Simulation summary

## Ba2Sb (space group I4/mmm)
HSE06 results
highest Γ-point phonon frequency of the simulation cell: 110.2 cm-1

## Y6Al2CrN3 (space group C2/m)
r²SCAN results
remark: not the ground state; doubtful: the result may have an error that comes from the set-up or the analysis
highest Γ-point phonon frequency of the simulation cell: 414.6 cm-1

## HfO2 (hafnium oxide) (space group #205), same cell size and shape as PtO2
PBEsol results
highest Γ-point phonon frequency of the simulation cell: 826.5 cm-1

## Cs3InCl6 (space group R-3)
HSE06 results
highest Γ-point phonon frequency of the simulation cell: 269.4 cm-1

## RbCdYCl6 (space group #149)
r²SCAN results
highest Γ-point phonon frequency of the simulation cell: 258.5 cm-1

## SnO2 (tin dioxide) (space group #72)
r2SCAN+D3(BJ)-ATM results
highest Γ-point phonon frequency of the simulation cell: 890.4 cm-1

## ordered LuTa0.5Nb0.5O4 (space group #82)
SevenNet-l3i5 (machine-learned potential) results
highest Γ-point phonon frequency of the simulation cell: 772.5 cm-1

## ZnGaSbS (space group #8)
r²SCAN results
highest Γ-point phonon frequency of the simulation cell: 308.9 cm-1

## Nb3N5 (space group #63)
r²SCAN results
highest Γ-point phonon frequency of the simulation cell: 843.2 cm-1

## L10 CdPt
MACE-MPA-0 (machine-learned potential) results
highest Γ-point phonon frequency of the simulation cell: 153.7 cm-1

## NaLiSrSe2 (space group #156)
r²SCAN results
highest Γ-point phonon frequency of the simulation cell: 303.2 cm-1
ΔE_mix vs. P-3m1 Li2SrSe2 and P-3m1 Na2SrSe2: 27.82 meV atom⁻¹

## CaZn3Bi2N6 (space group #1)
r²SCAN results
highest Γ-point phonon frequency of the simulation cell: 641.7 cm-1

## Ba2BO3Br (space group #150)
PBEsol results
highest Γ-point phonon frequency of the simulation cell: 1207 cm-1
elastic stiffness constant C11: -23.80 GPa
elastic stiffness constant C12: 97.80 GPa
elastic stiffness constant C13: 9.93 GPa
elastic stiffness constant C33: 26.13 GPa
elastic stiffness constant C44: 3.48 GPa

## RbAuSeS (space group #26)
r²SCAN results
highest Γ-point phonon frequency of the simulation cell: 315.2 cm-1
ΔE_mix vs. P4/mbm RbAuS2 and P4/mbm RbAuSe2: 3.475 meV atom⁻¹

## HgPbS2 (space group #115)
PBEsol results
highest Γ-point phonon frequency of the simulation cell: 264.4 cm-1

## MgPbSn4SeS5 (space group #6)
MACE-MPA-0 (machine-learned potential) results
highest Γ-point phonon frequency of the simulation cell: 262.0 cm-1